Simulation summary

Calculations on ZrTiW4Mo6 in C2/m with DFT-r2SCAN yield a lowest zone-center optical phonon frequency (negative if imaginary) of 116.4 cm⁻¹.
Calculations on Au2AgNiIn2 in C2 (ε_biax = +1% in the (010) plane) with DFT-r2SCAN yield a lowest zone-center optical phonon frequency (negative if imaginary) of 33.07 cm⁻¹.
Calculations on SrNi2Si2N in I4/mmm (+2% strain applied along the [100] axis) with DFT-r2SCAN yield a lowest zone-center optical phonon frequency (negative if imaginary) of 137.6 cm⁻¹.
With DFT-r2SCAN, we obtain for In5P2As3 in R3m a lowest zone-center optical phonon frequency (negative if imaginary) of 33.84 cm⁻¹, a Tr(κL)/3 at 300 K of 27.10 W/mK, a 300 K lattice thermal conductivity (LTC) transverse to the c axis of 27.53 W/mK, a lattice thermal conductivity κL along c at 300 K of 26.26 W/mK and an average κL at 300 K (isotopically pure) of 27.17 W/mK.
With PET-OMAD-S (machine-learned potential), we obtain for Hf2Mo3Pt in R-3m (cell parameters taken from Hf2Ta3Pt) a lowest zone-center optical phonon frequency (negative if imaginary) of 72.02 cm⁻¹.
Calculations on Ti4Ru3In in P4/mmm with DFT-PBEsol yield a lowest zone-center optical phonon frequency (negative if imaginary) of 109.6 cm⁻¹, an ab-plane electron-phonon resistivity at 300 K of 32.88 uOhm cm, a phonon-limited resistivity along the c axis at 300 K of 31.86 uOhm cm, an electron-phonon coupling strength λ of 0.304 and an electron mean free path λ (300 K) of 7.190 nm.
Calculations on Li5HF4 in R-3m (+3% biaxial strain in the (0001) plane, other dimensions held) with DFT-PBEsol yield a lowest zone-center optical phonon frequency (negative if imaginary) of 102.0 cm⁻¹, an average electronic part of the relative permittivity of 2.362, a n∞ (orientational average) of 1.537 and a birefringence Δn (ne − no) of -0.053.
Calculations on MgNbPt2 in P4/mmm with PET-OMat-S (machine-learned potential) yield a lowest zone-center optical phonon frequency (negative if imaginary) of 86.96 cm⁻¹.
With DFT-HSE06, we obtain for SrGeNb2O8 in C2/m (-2% biaxial strain in the (001) plane) a lowest zone-center optical phonon frequency (negative if imaginary) of 57.48 cm⁻¹.
Calculations on MoTi4C5 in I4/m with DFT-PBEsol yield a lowest zone-center optical phonon frequency (negative if imaginary) of 228.4 cm⁻¹, an ab-plane electron-phonon resistivity at 300 K of 27.11 uOhm cm, a phonon-limited resistivity along the c axis at 300 K of 30.01 uOhm cm, an electron-phonon coupling strength λ of 0.503 and an electron mean free path λ (300 K) of 5.606 nm.
With PET-OMat-S (machine-learned potential), we obtain for ZrHfNiSi3 in Amm2 a lowest zone-center optical phonon frequency (negative if imaginary) of 121.5 cm⁻¹.
Calculations on SrCaRh2Zn in Imm2 with DFT-HSE06 yield a lowest zone-center optical phonon frequency (negative if imaginary) of 89.73 cm⁻¹.
With r²SCAN+D4, we obtain for SrCu2O2 in I4_1/amd (+1.6% strain applied along the [110] axis) a lowest zone-center optical phonon frequency (negative if imaginary) of 55.72 cm⁻¹ and a n∞ (orientational average) of 2.363.
Calculations on CuH4WNS4 in I-4 with HSE06+D3(BJ) yield a lowest zone-center optical phonon frequency (negative if imaginary) of -183.4 cm⁻¹.
Calculations on YFe2S3 in P-3m1 with DFT-PBEsol (remark: not the ground state) yield a lowest zone-center optical phonon frequency (negative if imaginary) of -63.50 cm⁻¹.
With DFT-HSE06, we obtain for BaLu2As2 in I4/mmm a lowest zone-center optical phonon frequency (negative if imaginary) of 38.74 cm⁻¹.
With DFT-HSE06, we obtain for Ag2ZnSnS4 in I-4 (at 4 GPa) a lowest zone-center optical phonon frequency (negative if imaginary) of 26.19 cm⁻¹.
Calculations on Zn2PbSiN4 in Pm with PET-OMAD-S (machine-learned potential) yield a lowest zone-center optical phonon frequency (negative if imaginary) of 67.91 cm⁻¹.
With DFT-r2SCAN, we obtain for Zr2Ta2SiGe in Imma (ε_biax = +2% in the (001) plane) a lowest zone-center optical phonon frequency (negative if imaginary) of 62.81 cm⁻¹.
Calculations on PtNi4Al5 in P4/mmm with DFT-PBEsol yield a lowest zone-center optical phonon frequency (negative if imaginary) of 69.91 cm⁻¹, an ab-plane electron-phonon resistivity at 300 K of 9.906 uOhm cm, a phonon-limited resistivity along the c axis at 300 K of 14.18 uOhm cm, an electron-phonon coupling strength λ of 0.576 and an electron mean free path λ (300 K) of 11.98 nm.
With PET-OMat-S (machine-learned potential), we obtain for Nb3CN2 in Amm2 a lowest zone-center optical phonon frequency (negative if imaginary) of 191.3 cm⁻¹.
With DFT-PBEsol, we obtain for ZnPbP2 in I-42d (+1% biaxial strain in the (001) plane) a lowest zone-center optical phonon frequency (negative if imaginary) of 59.83 cm⁻¹.
Calculations on Ga2Al3PSb4 in R3m (+4.5% shear strain between [0001] and [11-20]) with DFT-PBEsol yield a lowest zone-center optical phonon frequency (negative if imaginary) of 34.76 cm⁻¹.
With SevenNet-0 (machine-learned potential), we obtain for La2ZnIn3 in Cm a lowest zone-center optical phonon frequency (negative if imaginary) of 39.11 cm⁻¹.